| Compound | Symmetry | Case | Method | Remark | Result |
|---|---|---|---|---|---|
| the reactant complex of the gas-phase abstraction AlH(CH3)2 + Cl → Al(CH3)2 + HCl | - | doublet | ωB97X-D3(BJ) | - | r_Al–H (bond cleaved in the reaction) 1.59 Å; Al–H Mayer BO (bond cleaved in the reaction) 0.94; Cl–H distance (bond formed in the reaction) 3.15 Å; Cl-H Mayer bond order (bond formed by the reaction) 0.00 |
| elementary step SiH3I* + * → SiH3* + I* on Mo(321) | - | - | harmonic transition-state theory on optB88-vdW//rev-vdW-DF2 | the same calculation in rev-vdW-DF2 missed its lab check on barriers; it probably has a faster way to split; no saddle, as the path falls straight to the products; a reactant or product has no intact minimum | log10 of the reverse rate constant in s⁻¹ at 300 °C, per site at unit coverages -6.0 |
| interstitial F in a stack of orthorhombic Hf0.5Zr0.5O2 between TiN(111) electrodes with 5.6 more O per nm² | - | 7.9 Å from the electrode's outer plane at interface 1, in the orthorhombic Hf0.5Zr0.5O2, 6.3×10¹³ per cm² | DFT-r2SCAN | one site in one model; the oxide holds a little charge at the Fermi level | defect charge state with E_F aligned to the electrode Fermi level -1 e |
| reaction iPr-amd* → CH3CH(CH3)NCCH3* + CH3CH(CH3)N* on Ni/Si-terminated NiSi(111) | - | iPr-amd: N,N'-diisopropylacetamidinate | harmonic transition-state theory on rev-vdW-DF2 | this method missed its lab check on barriers | 200 °C forward rate constant, log10(k/s⁻¹) 8.0; 300 °C forward rate constant, log10(k/s⁻¹) 8.9; 400 °C forward rate constant, log10(k/s⁻¹) 9.5; log10 of the reverse rate constant in s⁻¹ at 300 °C, per site at unit coverages 1.6 |
| gaseous CrO | - | name: chromium monoxide | ωB97M-V without VV10//ωB97X-D3(BJ) | - | μ 4.42 D |
| polar orthorhombic (Pca21) ZrO2 with Ti on 6.25% of the cation sites | - | (111) film at -2% biaxial strain, one quasi-random Zr30Ti2O64 cell, uniform polarization reversal with the polar and spacer layers swapping roles | r2SCAN+rVV10 | - | volume per cation at the transition state 33.34 Å³; calculated VBM–CBM gap (at the transition state) 3.43 eV |
| non-crystalline In–Ga–Zn oxide with [In]:[Ga]:[Zn] = 1:1:2 | - | O atom (neighbours Ga at 1.82 Å (which has 4 O), Zn at 1.92 Å (4 O), Zn at 1.95 Å (3 O); 3.47 Å from the defect) at an O vacancy (charge 0; the missing O was bonded to 2 In and 2 Zn; nearest metals Zn at 1.7 Å, In at 2.2 Å, In at 2.6 Å, Zn at 3.0 Å and Ga at 3.1 Å), 1 eV broadening, energy scale calibrated to ZnO's measured peak | LAK with a full core hole on r2SCAN geometries | such values missed their lab check; a learned potential made the glass | O K-edge absorption onset at a cross section of 0.25 Mb 531.99 eV; centre of gravity of the oxygen K-edge X-ray absorption spectrum over 528–548 eV 538.80 eV; O K-edge NEXAFS peak position (1st of 2) 534.8 eV; O K-edge photoabsorption peak location (no. 2 of 2) 537.5 eV |
| a-SiO2 with 4.1 OH/nm² | - | etch step (*O)3SiF + HF(g) + H2O(g) → (*O)2SiF2 + *OH + H2O(g) (HF breaking the Si-O back bond, with H2O as the proton's relay), at a site where one Si atom starts bonded to F at 1.58, O at 1.60, O at 1.61, O at 1.63 Å, 1.45 nm² cell | transition-state theory on ωB97M-V//r2SCAN+rVV10 with a CCSD(T) cluster correction | r2SCAN+rVV10 missed its lab check on barriers; one patch of a glass that a learned potential made; one site of one small amorphous model; the reference surface relaxed to a lower form; the surface is metastable, as it has a lower form | log10 of the rate coefficient in s⁻¹ for crossing the activation barrier from the adsorbed state, 25 °C -5.6; log10 of the rate coefficient in s⁻¹ for crossing the activation barrier from the adsorbed state, 250 °C 1.5; log10 of the rate coefficient in s⁻¹ for crossing the activation barrier from the adsorbed state, 600 °C 5.3 |
| orthorhombic ZrAl | Cmcm, No. 63 | off-center Cl on Al's site | DFT-PBEsol | not checked against measurements | ΔE_f relative to the most stable Cl site (Zr-rich limit set by E_f = 0 for a native defect) 0.00 eV; ΔE_f relative to the most stable Cl site (Al-rich limit set by E_f = 0 for a native defect) 0.01 eV; ΔE_f relative to the most stable Cl site (midpoint chemical potentials) 0.00 eV |
| interstitial O in amorphous In-Ga-Zn oxide (In:Ga:Zn = 1:4:1) | - | charge -2, as an oxide ion, with O bonded to Ga at 1.83 Å, Ga at 1.94 Å, Ga at 2.04 Å | DFT-r2SCAN | a learned potential made the glass | highest harmonic frequency from a partial Hessian of the defect atoms only 624 cm-1; Bader charge of that O -1.34 e |
| amorphous In-Zn oxide (In:Zn = 1:2) | - | O atom (of a hydroxyl; neighbours Zn at 2.04 Å (which has 4 O), In at 2.17 Å (4 O), In at 2.35 Å (6 O); H at 1.004 Å; 1.0 Å from the defect) at an O vacancy holding two H (charge +2; as one H on metal and a hydroxyl; the missing O was bonded to 2 In and 2 Zn; nearest metals Zn at 2.0 Å, In at 2.1 Å, In at 2.6 Å, Zn at 3.0 Å and Zn at 3.0 Å) | DFT-r2SCAN | such values missed their lab check; a learned potential made the glass; the sign means little, as η is near 1 | C_Q(¹⁷O) -4.32 MHz; quadrupole asymmetry parameter η 0.99 |
| hexagonal ZnO | P6_3mc, No. 186 | extrinsic stacking fault on (0001), repeated every 50 Å | HSE06 on r2SCAN geometries | may be wrong, to judge by measurements | calculated band gap reduction 0.108 eV; valence band maximum relative to that of the perfect crystal 0.060 eV; conduction band offset relative to the perfect crystal (positive upward) -0.048 eV |
| Si(110) covered by a monolayer of hydrogen (one atom bound to each uppermost Si) | - | reaction Si-H* + GeH4 → Si-GeH3* + H2, 1.25 nm² cell, gas at 10 Pa | transition-state theory on r2SCAN+rVV10 | this method missed its lab check on sticking probabilities | Arrhenius activation energy at 250 °C, relative to the adsorbed state 2.33 eV; log₁₀ of the Arrhenius prefactor for the surface reaction starting from the adsorbed state, in s⁻¹, at 250 °C 11.8; log10[k(250 °C)/s⁻¹] for the adsorbed precursor state reacting -10.6; log10 of the reaction probability per impingement at T = 250 °C -23.9 |
| bare Cu(111) | - | reaction RuCp2 → C10H9Ru* + H* (by C-H scission; RuCp2 = bis(cyclopentadienyl)ruthenium) at a full inhibitor layer of aniline (bound by aniline → C6H6N* + ½ H2; 5.4 per nm²), less one molecule per cell,, 1.48 nm² cell, gas at 10 Pa | transition-state theory on r2SCAN+rVV10 | not checked against measurements; a higher saddle may lie on the way; with estimated vibrations | Arrhenius activation energy at 250 °C, relative to the adsorbed state 3.22 eV; log₁₀ of the Arrhenius prefactor for the surface reaction starting from the adsorbed state, in s⁻¹, at 250 °C 12.7; log10[k(250 °C)/s⁻¹] for the adsorbed precursor state reacting -18.3; log10(k_−1/s⁻¹) for the reverse step at 250 °C 5.4; log10 of the reaction probability per impingement at T = 250 °C -29.9 |
| gas-phase dissociation MoO(OMe)⁺ → Mo(OMe) + O⁺ | - | - | ωB97M-V//ωB97X-D3(BJ) | not checked against measurements | dissociation energy D_0 12.78 eV |
| monolayer WS2 capped with amorphous HfO2 | - | model's 31 S atoms bonded to three W in the monolayer WS2 in a stack | PBEsol on HSE06+D3(BJ) geometries | atoms' shifts narrowly missed their lab check; one small model of the interface | mean initial-state S 2p binding-energy shift (relative to the mean line inside the monolayer WS2) 0.00 eV; lowest initial-state S 2p binding-energy shift (relative to the mean line inside the monolayer WS2) -0.11 eV; highest initial-state S 2p binding-energy shift (relative to the mean line inside the monolayer WS2) 0.15 eV |
| gaseous CHF2CHF2 | - | name: 1,1,2,2-tetrafluoroethane | B2GP-PLYP-D3(BJ)//ωB97X-D3(BJ) | - | vertical ionization potential 12.84 eV; IP_ad 11.51 eV |
| Ga2O3 with an amorphous structure | - | Ga atom (neighbours O at 1.80, 1.84, 1.87 and 1.88 Å; nearest metal Ga at 3.13 Å; 4.11 Å from the defect) at an O vacancy (charge +1; the missing O was bonded to 3 Ga; nearest metals Ga at 1.6 Å, Ga at 2.8 Å, Ga at 2.9 Å, Ga at 3.2 Å and Ga at 3.3 Å) | LAK on r2SCAN geometries | not checked against measurements; a learned potential made the glass; the isotropic part lacks core polarization; this form is never the stable one in HSE06 | ⁶⁹Ga Fermi-contact hyperfine constant 129 MHz; ⁶⁹Ga hyperfine tensor eigenvalue closest to zero 124 MHz; ⁶⁹Ga hyperfine tensor eigenvalue of second-largest magnitude 125 MHz; largest-magnitude principal value of the ⁶⁹Ga hyperfine tensor 138 MHz |
| gas-phase reaction GeCl3 → GeCl2 + Cl | - | - | a collision-limit estimate on ωB97M-V//PBE0-D3(BJ) | not checked against measurements | maximum possible log10 k∞ at 200 °C, k∞ in s⁻¹ -4.1; maximum possible log10 k∞ at 300 °C, k∞ in s⁻¹ -0.6; maximum possible log10 k∞ at 400 °C, k∞ in s⁻¹ 1.9 |
| monoclinic ZrO2 | P21/c | As on Zr's site, charge 0, spin 1/2, about C1 symmetry, nucleus: O with 1 As at 1.81 Å and 2 Zr at 2.16 to 2.21 Å, 1.81 Å from the atom with the most spin | r2SCAN on HSE06 geometries | this charge is never the stable one | electric quadrupole interaction constant eQV_zz/h of O-17 -6.20 MHz; Voronoi atomic spin population ρ 0.123 electrons |
| a-InGaZnO4 obtained at a quenching rate of 270 K ps⁻¹ | - | random atom, defect-free | HSE06 ΔSCF on r2SCAN geometries | not checked against measurements; a learned potential made the glass | mean Ga 2p binding energy of 16 sites minus that of all Ga atoms in the defect-free film 0.07 eV; Ga 2p chemical shift with respect to the average Ga 2p binding energy in the defect-free film, lowest of 16 sites -0.38 eV; highest of 16 site-resolved gallium 2p binding-energy shifts, with the gallium mean in the defect-free film taken as zero 0.60 eV; Ga 2p binding energy shift scatter (1σ, 16 sites) 0.25 eV; Ga 2p core-level shift (CLS) averaged over the 10 sites with 4 O as bonded neighbours and referenced to the mean Ga binding energy in the defect-free film 0.13 eV; Ga 2p core-level shift (CLS) averaged over the 6 sites with 5 O as bonded neighbours and referenced to the mean Ga binding energy in the defect-free film -0.02 eV |
| bond-breaking step that turns adsorbed AlH(CH3)2F into adsorbed AlH(CH3)2 plus fluorine adatom on Al/Ir-terminated IrAl(110) | - | - | harmonic transition-state theory on rev-vdW-DF2 | this method missed its lab check on barriers; a bond is so stretched that an adsorbate may be little more than its pieces | 200 °C forward rate constant, log10(k/s⁻¹) 2.0; 300 °C forward rate constant, log10(k/s⁻¹) 4.1; 400 °C forward rate constant, log10(k/s⁻¹) 5.6; log10 of the reverse rate constant in s⁻¹ at 300 °C, per site at unit coverages 10.2 |
| isolated neutral Zn–Xe atom pair | - | lowest electronic state found, classical scattering by the repulsive part of the potential, by centre-of-mass energy | scalar-relativistic Hartree-Fock | not checked against measurements | momentum transfer cross-section σ_mt at a collision energy of 100 eV 4.71 Å²; momentum transfer cross-section σ_mt at a collision energy of 300 eV 2.93 Å²; momentum transfer cross-section σ_mt at a collision energy of 1000 eV 1.64 Å²; momentum transfer cross-section σ_mt at a collision energy of 3000 eV 0.857 Å² |
| gas-phase dissociation MoO2EtCl⁺ → MoO2Cl + C2H5⁺ | - | - | ωB97M-V//ωB97X-D3(BJ) | not checked against measurements | dissociation energy D_0 0.86 eV |